Simulation summary

formula	symmetry	system	functional	remark	result
t-Hf0.5Zr0.5O2 (112) slab in vacuum (P42/nmc, 7 cation layers)	-	bare slab with cations ordered in alternating Hf and Zr planes, Miller indices for a 3.6 × 3.6 × 5.2 Å cell	r2SCAN+rVV10	not checked against measurements; it may have no barrier to the lower form; only metastable	average net cation charge from Bader analysis in cation layer 7, counted from the termination with the higher vacuum level 2.59 e
rhombohedral AlLaO3	R-3c	complex of a Si-for-Al substitution and a Mg-for-Al substitution, energetically preferred configuration in each charge state	DD-r2SCAN	rough, as the host's stress is far from linear; the supercell may bias an open shell's anisotropy; not checked against measurements	∂E^f/∂ε_biax, (001) plane, tensile ε > 0, q = +2, E_F = VBM -170 meV/%; strain derivative of the defect formation energy for uniaxial stress along [100] (tensile strain positive), charge state +2, E_F at the VBM, minimum over defect orientations -47 meV/%; strain coefficient of the formation energy (tension positive) for uniaxial loading along [100] with free lateral relaxation, most positive over orientations, charge +2, Fermi level at E_V -29 meV/%
hydroxylated α-cristobalite SiO2(101) with 4.9 single silanols per nm²	-	reaction O-SiMe3* + Zr(NMe2)4 → O-Zr(NMe2)3* + SiMe3(NMe2) (inhibitor's displacement; following O-H* + SiMe3(NMe2) → O-SiMe3* + HNMe2; the grafted Si is bonded to one O of the surface), 1.63 nm² surface cell	HSE06-D3(BJ)//r2SCAN+rVV10	not checked against measurements; includes a rearrangement after desorption; other bonds change too	energy cost of desorbing the gaseous product from the surface -0.67 eV
antipolar orthorhombic Pbca HfO2 with a titanium cation fraction of 12.5%	-	on a (111) polar-phase template at -2% epitaxial strain, in its own energetically favored orientation, one Hf28Ti4O64 quasirandom configuration	DFT-r2SCAN	not checked against measurements	energy referenced to the polar Pca21 film -19.1 meV per formula unit